First-principles data

SG4 predicts that TaNb<sub>3</sub>B<sub>4</sub> (Pm-3m) ([110] axis strained uniaxially by -0.8%) has a volume per atom of 11.9 Å³ per atom.
In experiments on BaO (phase not stated), the electron mass is 0.86 m_e (500 to 700 K, polaron, Hall mobility). DFT (PBEsol) predicts that NiAs-type BaO (P63/mmc) has an effective mass of electrons of 0.52 m_e.
SevenNet-0 (machine-learned potential) predicts that ZrPt<sub>3</sub> (I4/mmm) has a Voigt–Reuss–Hill shear modulus of 39.52 GPa, an aggregate Young's modulus Y (VRH) of 111.5 GPa, an elastic constant C<sub>11</sub> of 258.1 GPa, an elastic constant C<sub>12</sub> of 211.8 GPa, an elastic constant C<sub>13</sub> of 177.3 GPa and an elastic constant C<sub>33</sub> of 239.0 GPa.
AM05 predicts that MnB<sub>4</sub> (manganese tetraboride) (Pnnm) has a near-Fermi-level density of states (DOS, window half-width ≈ 0.2 eV) of 0.206 states/eV per atom, a DOS spin polarization near E<sub>F</sub> of -12.13 % and a maximum site-projected spin moment of 0.537 μB.
rVV10 gives MnCoLi2 (P4/mmm) a near-Fermi-level density of states (DOS, window half-width ≈ 0.2 eV) of 0.644 states/eV per atom, an average v<sub>F</sub> of 3.208 10⁵ m/s, a DOS spin polarization near E<sub>F</sub> of -22.36 %, a maximum site-projected spin moment of 3.112 μB, a magnetocrystalline anisotropy energy (MAE, easy axis positive) of -0.030 meV/atom and a magnetocrystalline anisotropy constant K (K > 0 for an easy axis) of -0.374 MJ/m³.
SevenNet-l3i5 (machine-learned potential) gives Sm<sub>6</sub>TaO<sub>12</sub> (R-3) an elastic constant C<sub>44</sub> of 55.19 GPa, a ν<sub>H</sub> of 0.311, a polycrystalline longitudinal sound velocity of 5.274 km s⁻¹, a polycrystalline shear wave velocity of 2.762 km s⁻¹ and an elastic Debye temperature θ<sub>D</sub> of 374.0 K.
OFR2 predicts that β-CoGa has a near-Fermi-level density of states (DOS, window half-width ≈ 0.2 eV) of 0.674 states/eV per atom and an average v<sub>F</sub> of 2.599 10⁵ m/s.
SG4 gives CdSnAsP (P1) (remark: doubtful: it includes the strain energy of another functional's geometry) a ΔE relative to the I212121 configuration of 2.769 meV/atom.